Calculated properties

Compound	Symmetry	Method	Result
Fe5Pt	Cmmm, #65	r2SCAN meta-GGA	electron occupation of the 3d subshell per iron atom 6.7; barycentre of the filled part of the Fe 3d band referenced to the Fermi energy -2.78 eV; electron occupation of the 5d subshell per platinum atom 9.0; barycentre of the filled part of the Pt 5d band referenced to the Fermi energy -4.48 eV
Ta2NbRh3	Pmma	r2SCAN meta-GGA	electron occupation of the 5d subshell per tantalum atom 3.9; barycentre of the filled part of the Ta 5d band referenced to the Fermi energy -2.63 eV; electron occupation of the 4d subshell per niobium atom 4.1; barycentre of the filled part of the Nb 4d band referenced to the Fermi energy -2.50 eV; electron occupation of the 4d subshell per rhodium atom 8.2; barycentre of the filled part of the Rh 4d band referenced to the Fermi energy -3.14 eV
CsKS3	Cmc2_1, #36	r2SCAN+rVV10	electron occupation of the 5p subshell per cesium atom 6.0; barycentre of the filled part of the Cs 5p band referenced to the valence band edge Ev -8.43 eV; electron occupation of the 3p subshell per potassium atom 6.0; barycentre of the filled part of the K 3p band referenced to the valence band edge Ev -13.70 eV; electron occupation of the 3p subshell per sulfur atom 4.6; barycentre of the filled part of the S 3p band referenced to the valence band edge Ev -2.82 eV
CdAl2TeO6	C2/c, #15	r2SCAN meta-GGA	electron occupation of the 4d subshell per cadmium atom 9.9; barycentre of the filled part of the Cd 4d band referenced to the valence band edge Ev -6.77 eV; electron occupation of the 3p subshell per aluminum atom 0.7; barycentre of the filled part of the Al 3p band referenced to the valence band edge Ev -3.56 eV; electron occupation of the 5s subshell per tellurium atom 1.5; barycentre of the filled part of the Te 5s band referenced to the valence band edge Ev -8.32 eV
La2Pd2Cu	Immm, #71	r2SCAN meta-GGA	electron occupation of the 5d subshell per lanthanum atom 2.2; barycentre of the filled part of the La 5d band referenced to the Fermi energy -2.22 eV; electron occupation of the 4f subshell per lanthanum atom 0.2; barycentre of the filled part of the La 4f band referenced to the Fermi energy -2.29 eV; electron occupation of the 4d subshell per palladium atom 9.2; barycentre of the filled part of the Pd 4d band referenced to the Fermi energy -3.42 eV
LaSc3Fe	Pm-3m, #221	r2SCAN meta-GGA	electron occupation of the 5d subshell per lanthanum atom 2.6; barycentre of the filled part of the La 5d band referenced to the Fermi energy -1.21 eV; electron occupation of the 4f subshell per lanthanum atom 0.1; barycentre of the filled part of the La 4f band referenced to the Fermi energy -0.69 eV; electron occupation of the 3d subshell per scandium atom 1.7; barycentre of the filled part of the Sc 3d band referenced to the Fermi energy -1.31 eV
CuGaTeSe	Cc, #9	r2SCAN+rVV10	electron occupation of the 3d subshell per copper atom 9.8; barycentre of the filled part of the Cu 3d band referenced to the valence band edge Ev -2.20 eV; electron occupation of the 4s subshell per gallium atom 1.1; barycentre of the filled part of the Ga 4s band referenced to the valence band edge Ev -7.63 eV; electron occupation of the 4p subshell per gallium atom 1.8; electron occupation of the 5s subshell per tellurium atom 1.7
Tl4WO5	I4/m	r2SCAN meta-GGA	electron occupation of the 6s subshell per thallium atom 1.7; barycentre of the filled part of the Tl 6s band referenced to the valence band edge Ev -3.75 eV; electron occupation of the 6p subshell per thallium atom 0.8; barycentre of the filled part of the Tl 6p band referenced to the valence band edge Ev -3.46 eV; electron occupation of the 5d subshell per tungsten atom 3.1; barycentre of the filled part of the W 5d band referenced to the valence band edge Ev -4.91 eV
LaRhGa6	P4/mmm	r2SCAN meta-GGA	electron occupation of the 4s subshell per gallium atom 1.0; barycentre of the filled part of the Ga 4s band referenced to the Fermi energy -6.83 eV; electron occupation of the 4p subshell per gallium atom 2.0; barycentre of the filled part of the Ga 4p band referenced to the Fermi energy -3.58 eV
Zr4RhPd3	Pm	r2SCAN meta-GGA	electron occupation of the 4d subshell per zirconium atom 2.9; barycentre of the filled part of the Zr 4d band referenced to the Fermi energy -2.37 eV; electron occupation of the 4d subshell per rhodium atom 8.3; barycentre of the filled part of the Rh 4d band referenced to the Fermi energy -3.04 eV; electron occupation of the 4d subshell per palladium atom 9.1; barycentre of the filled part of the Pd 4d band referenced to the Fermi energy -4.02 eV
La3Pd2Pt2Ge4	Immm, #71	r2SCAN meta-GGA	electron occupation of the 5d subshell per platinum atom 9.0; barycentre of the filled part of the Pt 5d band referenced to the Fermi energy -3.79 eV; electron occupation of the 4s subshell per germanium atom 1.4; barycentre of the filled part of the Ge 4s band referenced to the Fermi energy -8.89 eV; electron occupation of the 4p subshell per germanium atom 2.9; barycentre of the filled part of the Ge 4p band referenced to the Fermi energy -2.98 eV
SmRu4Sn6	I-42m, #121	r2SCAN meta-GGA	electron occupation of the 5p subshell per tin atom 2.5; barycentre of the filled part of the Sn 5p band referenced to the Fermi energy -2.76 eV
Ti2Te3	R-3c, #167	r2SCAN+rVV10	electron occupation of the 3d subshell per titanium atom 2.9; barycentre of the filled part of the Ti 3d band referenced to the Fermi energy -2.10 eV; electron occupation of the 5s subshell per tellurium atom 1.8; barycentre of the filled part of the Te 5s band referenced to the Fermi energy -11.62 eV; electron occupation of the 5p subshell per tellurium atom 4.5; barycentre of the filled part of the Te 5p band referenced to the Fermi energy -3.27 eV
Lu3Ni5O12	Ia-3d	r2SCAN+U	electron occupation of the 2p subshell per oxygen atom 5.0; barycentre of the filled part of the O 2p band referenced to the valence band edge Ev -3.11 eV
CuZn4Al	Fmmm, #69	r2SCAN meta-GGA	electron occupation of the 3d subshell per copper atom 9.8; barycentre of the filled part of the Cu 3d band referenced to the Fermi energy -4.08 eV; electron occupation of the 3d subshell per zinc atom 10; barycentre of the filled part of the Zn 3d band referenced to the Fermi energy -7.74 eV; electron occupation of the 3p subshell per aluminum atom 3.4; barycentre of the filled part of the Al 3p band referenced to the Fermi energy -3.73 eV
Rb2ZrI4Br2	I4/mmm	r2SCAN+rVV10	electron occupation of the 4p subshell per rubidium atom 6.0; barycentre of the filled part of the Rb 4p band referenced to the valence band edge Ev -10.21 eV; electron occupation of the 4d subshell per zirconium atom 2.6; electron occupation of the 5p subshell per iodine atom 5.4; barycentre of the filled part of the I 5p band referenced to the valence band edge Ev -1.45 eV; electron occupation of the 4p subshell per bromine atom 5.4